Computed values

## orthorhombic O3 Pt1 Yb1 [Cmcm, orthorhombic]
r²SCAN results
computed band gap with spin-orbit coupling: 0.00 eV

## orthorhombic ordered Rb0.5Na2.5P [Immm, orthorhombic]
r²SCAN + SOC results
valence spin splitting: 0.00 meV
valence spin splitting coefficient α: 0.00 eV Å
conduction spin splitting: 0.00 meV
conduction spin splitting coefficient α: 0.00 eV Å

## Cs2AlF6 [Fm-3m]
r²SCAN results
mean Bader basin volume (Cs): 35.2 Å³
mean Bader basin volume (Al): 2.9 Å³
mean Bader basin volume (F): 16.1 Å³

## Rb2Mo2O7 [Ama2]
r²SCAN results
gap slope with pressure: 35.4 meV/GPa
computed gap slope with log volume: -0.99 eV
computed least direct gap slope with log volume: -0.91 eV
hydrostatic bulk modulus: 28.0 GPa

## cubic Sb1 Te8 V4 [F-43m, cubic]
r²SCAN + SOC results
orbital moments (spins along a, V): -0.021 μB

## cubic Cl6 Cs2 Pb1 Zn1 [Fm-3m, cubic]
r²SCAN + SOC results
valence spin splitting: 0.00 meV
valence spin splitting coefficient α: 0.00 eV Å
conduction spin splitting: 0.00 meV
conduction spin splitting coefficient α: 0.00 eV Å

## Ca2IrAl3 [P63/mmc]
r²SCAN results
absorption of a small sphere in water (400 to 700 nm): 15 μm²/μm³
absorption of a small sphere in water (700 to 1350 nm): 5.9 μm²/μm³

## tetragonal Ca6 O8 V1 [I4/mmm, tetragonal]
r²SCAN+U results
density: 3.36 g/cm³

## tetragonal Al4 Ca2 Ga3 Ge1 [P-4m2, tetragonal]
r²SCAN results
states at the Fermi level per eV per atom of its element (Ca 3d): 0.13
states at the Fermi level per eV per atom of its element (Ga 4s): 0.046
states at the Fermi level per eV per atom of its element (Ga 4p): 0.20
states at the Fermi level per eV per atom of its element (Al 3p): 0.11
states at the Fermi level per eV per atom of its element (Ge 4s): 0.079
states at the Fermi level per eV per atom of its element (Ge 4p): 0.18

## hexagonal Sb1 Sc2 Te1 [P63/mmc, hexagonal]
r²SCAN+rVV10 results
permittivity at 633 nm (ε1): 6.0
permittivity at 633 nm (ε2): 9.0

## BaBiPtO6 [P312]
r²SCAN results
site moments (Pt): 0.31 μB
site moments (O): 0.09 μB

## Ba3Bi4 [Fdd2]
r²SCAN+rVV10 results
bulk modulus: 28 GPa

## monoclinic Cu2 F4 Li1 [P21/m, monoclinic]
HSE06 results
computed least direct gap: 0.67 eV

## rhombohedral Mn6 O12 Sb1 [R-3, rhombohedral]
r²SCAN+U results
mean Bader basin volume (Mn): 8.1 Å³
mean Bader basin volume (Sb): 8.9 Å³
mean Bader basin volume (O): 11.9 Å³

## SrZrN2 [R-3m]
GW (G0W0@r²SCAN) results
computed least direct gap: 1.68 eV
quasiparticle weight at valence top: 0.74
quasiparticle weight at conduction bottom: 0.79
computed band gap with spin-orbit coupling: 1.13 eV
computed least direct gap with spin-orbit coupling: 1.66 eV

## rhombohedral Mn1 O9 P3 Rb1 [R3, rhombohedral]
r²SCAN+U results
electron mass (in the ab plane): 0.56 m_e
electron mass (along c): 0.53 m_e

## orthorhombic Ga2 Hf3 Zn2 [Immm, orthorhombic]
r²SCAN results
permittivity at 633 nm (ε1): 2.7
permittivity at 633 nm (ε2): 15

## monoclinic Cr1 F3 In1 [C2/m, monoclinic]
r²SCAN+U+rVV10 results
bulk modulus: 30 GPa

## triclinic Na1 Te4 Ti1 V1 [P1, triclinic]
r²SCAN+rVV10 results
sizes of spin moments (with spin-orbit coupling, Ti): 0.27 μB
sizes of spin moments (with spin-orbit coupling, V): 2.04 μB
net spin moment (with spin-orbit coupling): 2.29 μB per formula unit

## trigonal Ag2 Cl9 K3 Mn1 [P-3m1, trigonal]
r²SCAN+U+rVV10 results
electrons per atom (filled shells, Cl 3p): 5.6
band centre from the Fermi level (filled shells, Cl 3p): -2.63 eV

## cubic Ag5 Ca1 [F-43m, cubic]
r²SCAN results
interband ε2 (0.5 eV): 44
interband ε2 (0.75 eV): 47
interband ε2 (1 eV): 46
interband ε2 (1.25 eV): 25
interband ε2 (1.5 eV): 14
interband ε2 (2 eV): 7.2

## tetragonal In4 Mg4 Zn1 [I4/mmm, tetragonal]
r²SCAN results
interband ε2 (3 eV): 4.7
interband ε2 (5 eV): 0.92

## inverse trirutile V2WO6
r²SCAN+U results
bulk modulus: 226 GPa

## monoclinic Fe3 Ge2 O8 [P21/c, monoclinic]
r²SCAN+U results
other spins edge below the valence band top: 1.06 eV
other spins edge above the conduction band bottom: 0.09 eV

## cubic Ca1 Mg13 [Fm-3c, cubic]
r²SCAN results
states at the Fermi level per eV per atom of its element (Ca 3d): 0.60

## monoclinic La3 O7 P1 [C2/m, monoclinic]
r²SCAN results
nearest neighbours (P–O): 1.53 Å
nearest neighbours (La–O): 2.33 Å

## hexagonal Pd1 Tl1 Yb1 [P-62m, hexagonal]
r²SCAN results
plasma frequency: 3.22 eV
rms Fermi velocity: 3.23 ×10⁵ m/s
resistivity times mean free path: 17.7 ×10⁻¹⁶ Ω m²
lowest plasma frequency: 3.19 eV
highest plasma frequency: 3.24 eV
resistivity times mean free path along best axis: 16.7 ×10⁻¹⁶ Ω m²

## tetragonal Au1 Mo1 Pd2 [P4/mmm, tetragonal]
r²SCAN results
states at Fermi level with spin-orbit coupling: 0.56 per eV per atom

## monoclinic Cl6 Cu1 U1 [C2/m, monoclinic]
r²SCAN+rVV10 results
hole mass (at 2° from [101]): 0.74 m_e
hole mass (along b): 9.2 m_e

## tetragonal Mo1 Rh1 V1 [P4/nmm, tetragonal]
r²SCAN results
nearest neighbours (V–Rh): 2.49 Å
nearest neighbours (Mo–Mo): 2.65 Å

## cubic Cr1 Fe6 V1 [Pm-3, cubic]
r²SCAN results
interband ε2 (0.5 eV): 52
interband ε2 (0.75 eV): 37
interband ε2 (1 eV): 33
interband ε2 (1.25 eV): 27
interband ε2 (1.5 eV): 32
interband ε2 (2 eV): 36

## orthorhombic S1 Se2 Y2 [Immm, orthorhombic]
r²SCAN+rVV10 results
elastic constant (C11): 123 GPa
elastic constant (C12): 19.8 GPa
elastic constant (C13): 23.3 GPa
elastic constant (C22): 158 GPa
elastic constant (C23): 27.4 GPa
elastic constant (C33): 63.0 GPa